At the harmonic transition-state theory on r²SCAN+rVV10//rev-vdW-DF2 level, the reaction Ru(C2H5)Cp(CO)2* + O* → Ru(cyclo[CCHCHCHCH])(C2H5)(CO)2* + OH* on Ru(0001) (remark: the same calculation in rev-vdW-DF2 missed its lab check on barriers) shows a log10 k_fwd (s⁻¹ per site, unit coverages) at 200 °C of 1.2, a log10 k_fwd (s⁻¹ per site, unit coverages) at 300 °C of 3.2 and a log10 k_fwd (s⁻¹ per site, unit coverages) at 400 °C of 4.7.
According to transition-state theory on r²SCAN+rVV10, tetrakis(dimethylamido)hafnium adsorbed on a full inhibitor layer of butanoic acid (bound by nPrCOOH → C4H7O* + O* + ½ H2; 4.0 per nm²) on clean tungsten (110) surface (1.48 nm² cell) (remark: not checked against measurements; with estimated vibrations) has an Arrhenius activation energy of molecular desorption at 250 °C of 0.87 eV, a log10(ν_des / s⁻¹) for desorption of the intact molecule at 250 °C of 19.1, a log10 of the rate constant for non-dissociative desorption in s⁻¹ at 150 °C of 8.8, a log10 of the rate constant for non-dissociative desorption in s⁻¹ at 250 °C of 10.8 and a log10 of the rate constant for non-dissociative desorption in s⁻¹ at 350 °C of 12.1.